First-principles data

Within HSE06-D3//r2SCAN+rVV10, AlMe3 adsorbed on bare Ge(100), with buckled dimers (p(2×2)) (undissociated, 0.78 molecules/nm²) (remark: the same calculation in r2SCAN+rVV10 missed its lab check; at best metastable, as a reacted form is lower in r2SCAN+rVV10) is found to have a binding energy relative to ½ Al2Me6(g) (negative = more stable than the free dimer) of -0.38 eV. AlCl3 on β-Si3N4(0001) (6.0 Cl/nm², 6.0 NH/nm²) (undissociated, 0.67 molecules/nm²) was studied in r2SCAN+rVV10 (remark: not checked against measurements), where its adsorption energy using one-half the total energy of free Al2Cl6 as the zero equals 0.23 eV. Within r2SCAN+rVV10, AlCl3 on an initially clean TiO2(101) surface, anatase polymorph (undissociated, 0.86 molecules/nm²) (remark: not checked against measurements) is found to have an adsorption energy using one-half the total energy of free Al2Cl6 as the zero of -2.00 eV. AlMe2Cl adsorbed on GaN(0001), with NH2 on three in four of the top Ga atoms and NH3 on the rest (undissociated, 0.95 molecules/nm²) was studied in rev-vdW-DF2//r2SCAN+rVV10 (remark: not checked against measurements; the slab has an unscreened polarization field), where its binding energy relative to ½ (Me2AlCl)2 in the gas phase (negative = more stable than the free molecule) equals -0.51 eV. Within BEEF-vdW on rescaled rev-vdW-DF2 geometries, H(ads) on the Si-terminated (111) face of CoSi2 (2.0 H atoms per nm², energetically preferred site) (remark: the same calculation in rev-vdW-DF2 missed its lab check on pure metals; the thin clean slab is slightly more stable with its upper planes slid) is found to have a dissociative adsorption energy of gaseous H2 per H atom (negative for exothermic adsorption) of -0.21 eV. Within rev-vdW-DF2, atomic H on the Ru(0001) surface (1.7 H atoms/nm², most stable site) (remark: this method missed its lab check on pure metals) is found to have a dissociative adsorption energy of gaseous H2 per H atom (negative for exothermic adsorption) of -0.61 eV. AlMe3 adsorbed on bare rutile SnO2(110) (undissociated, 0.78 molecules/nm²) was studied in rev-vdW-DF2//r2SCAN+rVV10 (remark: not checked against measurements; the gap nearly closes, so it's sensitive to the cell and method; depends on the slab's thickness; at best metastable, as a reacted form is lower in r2SCAN+rVV10), where its binding energy relative to ½ Al2Me6(g) (negative = more stable than the free dimer) equals -1.18 eV. a single HF molecule on a pristine freestanding hexagonal SiO2 bilayer was studied in rev-vdW-DF2 on r2SCAN+rVV10 geometries (remark: r2SCAN+rVV10 missed its lab check on the few such cases measured), where its physisorption binding energy Eb (negative for a bound state) equals -0.195 eV and its energy at the in-pore minimum relative to the free gas equals -0.30 eV. Within rev-vdW-DF2 on r2SCAN+rVV10 geometries, one H2 molecule on free-standing monolayer h-BN with a single N vacancy (the relaxed defect's two sides differ, and one is called the upper) (remark: r2SCAN+rVV10 missed its lab check on the few such cases measured; the molecule can also react with the sheet) is found to have an adsorption energy (in its physisorption well on the upper side, negative if bound) of -0.064 eV. atomic P on the stepped Mo(321) surface (1.8 P atoms per nm², energetically preferred site) was studied in BEEF-vdW on rescaled rev-vdW-DF2 geometries (remark: the same calculation in rev-vdW-DF2 missed its lab check on pure metals), where its adsorption energy for PH3(g) + * → P* + 3/2 H2(g) (negative if exothermic) equals -2.59 eV. AlCl3 adsorbed on bare In0.5Ga0.5As(110) (coverage 0.69 per nm², intact) was studied in ωB97M-V//r2SCAN+rVV10 (remark: the same calculation in r2SCAN+rVV10 missed its lab check; the alloy is an ordered stand-in), where its adsorption energy using one-half the total energy of free Al2Cl6 as the zero equals -1.55 eV. AlMe3 adsorbed on hydroxylated wurtzite ZnO(10-10), with 3.0 terminal OH, 3.0 bridging OH and 3.0 H2O per nm² (undissociated, 0.75 molecules/nm²) was studied in r2SCAN+rVV10 (remark: not checked against measurements; a bond of the surface opens), where its binding energy relative to ½ Al2Me6(g) (negative = more stable than the free dimer) equals -1.07 eV.